First-principles data

Compound	Case	Theory	Remark	QCC C_Q for Zn-67 [MHz]
a-InZnO (In:Zn = 1:2)	Zn atom (bonded to 4 O; 3.73 Å from the defect) at an O vacancy (charge +2; the missing O was bonded to 2 In and 2 Zn; nearest metals Zn at 2.2 Å, In at 2.5 Å, Zn at 2.6 Å, In at 2.6 Å and Zn at 3.3 Å)	HSE06 on r2SCAN geometries	such values missed their lab check; a learned potential made the glass	12.4